First-principles data

At the LAK with a full core hole on r2SCAN geometries level, an O atom (neighbours Ga at 1.83 Å (which has 4 O), Ga at 1.92 Å (4 O), In at 2.06 Å (5 O); 1.38 Å from the defect) at an O vacancy (charge +2; the missing O was bonded to 1 In, 2 Ga and 1 Zn; nearest metals Ga at 2.1 Å, Ga at 2.2 Å, In at 2.5 Å, Zn at 2.8 Å and Ga at 3.7 Å) in low-density amorphous structure of InGaZnO₄ at 5.53 grams per cubic centimetre (1 eV line broadening, absolute energy scale set by the measured peak of ZnO) (remark: such values missed their lab check; a learned potential made the glass) shows a position of the 5th of 5 absorption peaks at the O K edge of 546.8 eV.